First-principles data

Formula & System & Method & Remark & E$_{th}$ (thermochemical, 0 K) [eV] \\
\hline
the gas-phase dissociative electron attachment e⁻ + EtNH2 → NH2CH2CH2⁻ + H & parent molecule: ethylamine & ωB97M-V//ωB97X-D3(BJ) & not checked against measurements & 4.05 \\
gas-phase dissociative ionization e⁻ + InH(NMe2) → InH⁺ + NMe2 + 2 e⁻ & - & r2SCAN-D4//ωB97X-D3(BJ) & not checked against measurements & 8.97 \\
gas-phase EI fragmentation pathway NbOBr$_{2}$ + e⁻ → NbOBr + Br⁺ + 2e⁻ & - & CCSD(T)//ωB97X-D3(BJ) & not checked against measurements; some of this molecule's thresholds have a large triples correction & 15.91 \\
dissociative electron capture by gaseous MoH(CO)₂ to give Mo(CO)₂⁻ and atomic hydrogen & - & ωB97M-V//ωB97X-D3(BJ) & not checked against measurements; unsure, as CCSD(T) disagrees & 1.76 \\